First-principles data

Task: estimate the GGA-PBEsol result for AgMo (Cmmm) (-1% strain applied along the [001] axis).
Answer: volume 16 Å³/atom

Q: What does PBE+U give for Gd2Pt6Al2P (Amm2)?
A: The formation energy is -1.1 eV/atom.

Task: estimate the GGA-PBE result for Ag2Ga3 (P-3m1) (on the lattice of Ni2Ga3).
Answer: Drude plasma energy (mean over directions) 7.739 eV, Drude plasma energy (in the basal plane) 7.942 eV, Drude plasma energy (along c) 7.316 eV, resistivity times mean free path, ρλ (mean over directions) 9.017 10⁻¹⁶ Ω m², resistivity times mean free path, ρλ (in the basal plane) 8.720 10⁻¹⁶ Ω m² and resistivity times mean free path, ρλ (along c) 9.678 10⁻¹⁶ Ω m²

Q: What does GGA-PBEsol give for a sheet of WSSe (-0.8% biaxial strain in its plane)?
A: The calculated smallest direct gap is 1.949 eV.